H/Ge(100)-(2×1) (1 ML, one H per dimer atom), surface Ge atom (bonded to 3 Ge, and to Si of the adsorbate; 0.1 Å above the adsorbate-free surface's top heavy atom) beside the adsorbed product of the step Ge-H* + SiMe3(NMe2) → Ge-SiMe3* + HNMe2, adsorbate coverage of 0.78 per nm² by PBEsol ΔSCF on r2SCAN+rVV10 geometries (remark: its lab check passed, but had no case like this; a 3p hole stands in for the 3d one; the product may have lower forms) => Ge 3d5/2 XPS peak position on a binding-energy scale zeroed at the adsorbate-free surface's vacuum level and calibrated with one measured line 33.56 eV, XPS chemical shift of Ge 3d5/2 from the substrate component -0.15 eV